Computed values

Calculations on an intermetallic Ti<sub>3</sub>Pd<sub>2</sub>(101) slab in P4/mmm (11.2 Å thick) with DFT (r2SCAN) (remark: doubtful: it includes the strain energy of another functional's geometry) yield a surface formation energy of 1.97 J/m^2. With PET-OMAD-S (machine-learned potential), we obtain for the (001) surface of Hf2NbC3 in I4/mmm (6.8 Å film) a surface formation energy of 1.84 J/m^2. With SevenNet-0 (machine-learned potential), we obtain for a (110)-oriented surface of NpCl<sub>4</sub> (neptunium chloride) in I4<sub>1</sub>/amd (14.5 Å thick) a surface formation energy of 0.06 J/m^2. With PET-OMAD-S (machine-learned potential), we obtain for a (110)-oriented surface of Ba<sub>2</sub>V<sub>2</sub>O<sub>7</sub> (barium vanadium oxide) in C2/m (12.3 Å thick) (remark: doubtful: the cells may differ in a second way, such as a distortion that only some of them made, so their differences needn't come from the stated change) a surface formation energy of 0.37 J/m^2. With DFT (LDA), we obtain for an intermetallic Ir<sub>3</sub>RhCo<sub>4</sub>(11-20) slab in R3m (6.6 Å thick) (remark: doubtful: it includes the strain energy of another functional's geometry) a surface formation energy of 3.36 J/m^2. Calculations on a (100)-oriented surface of YZrGe (yttrium zirconium germanide) in P4/nmm (8.3 Å thick) with hybrid DFT (HSE06) (remark: doubtful: it includes the strain energy of another functional's geometry) yield a surface formation energy of 1.58 J/m^2. With SevenNet-l3i5+D3(BJ) (machine-learned potential), we obtain for an ordered Zr<sub>0.5</sub>Ti<sub>0.5</sub>O<sub>2</sub>(001) slab in C2/m (21.7 Å thick) a surface formation energy of 1.35 J/m^2. Calculations on the (100) surface of RhCu2In in I-4m2 (3.9 Å film) with hybrid DFT (HSE06) (remark: doubtful: it includes the strain energy of another functional's geometry) yield a surface formation energy of 1.36 J/m^2. With hybrid DFT (HSE06), we obtain for an Al<sub>2</sub>InB<sub>2</sub>As<sub>5</sub>(010) slab in Cm (5.6 Å thick) a surface formation energy of 0.74 J/m^2. With DFT (LDA), we obtain for the (010) surface of AgTeI in C2/m (8.4 Å film) (remark: doubtful: it includes the strain energy of another functional's geometry) a surface formation energy of 0.50 J/m^2. Calculations on the (010) surface of TiPtSi2 in Pmn21 (5.6 Å film) with BEEF-vdW (remark: doubtful: it includes the strain energy of another functional's geometry) yield a surface formation energy of 1.52 J/m^2. With vdW-DF3-opt1, we obtain for a (010)-oriented surface of La<sub>2</sub>PdGe<sub>2</sub> (lanthanum palladium germanide) in C2/m (6.6 Å thick) (remark: doubtful: it includes the strain energy of another functional's geometry) a surface formation energy of 1.36 J/m^2.